- SnHfMg<sub>2</sub>O<sub>6</sub> in R3, rhombohedral, neutral hafnium vacancy, 40-atom cell: HSE calculated widest DOS gap near the Fermi level E<sub>F</sub> 2.785 eV, calculated electronic gap between occupied and empty levels 0.000 eV, total spin magnetic moment of the cell 4 μ_B, largest single-site spin moment (m<sub>max</sub>) 0.778 μ_B
- TaCoSi in Pnma, neutral Ta vacancy, 24-atom cell, from the pure elements: PET-OMat-S (machine-learned potential) formation energy 3.09 eV
- NpAl2 in Fd-3m, Sr substituting for Np, 25% Sr: HSE density of states within about 0.4 eV of the Fermi energy 0.420 states/eV per atom, spin polarisation near the Fermi level 7.48 %, total spin magnetic moment of the cell 13.42 μ_B, largest single-site spin moment (m<sub>max</sub>) 3.997 μ_B
- (010) CaH<sub>2</sub>F<sub>4</sub> surface in Fddd, orthorhombic, 10.1 Å film: GGA-PBEsol ionization potential (IP) 8.76 eV